Calculated properties

At the MS2 level, Ba1 Bi1 Hg1 Na1 [No. 216] (ε_biax = +0.5% in the (111) plane) shows a calculated minimum direct energy gap of 0.719 eV.
According to HSE12s, Ba1 Cu2 Sn2 Y1 [No. 164] has a density of states N(E) averaged over approximately EF ± 0.2 eV of 0.372 states/eV per atom.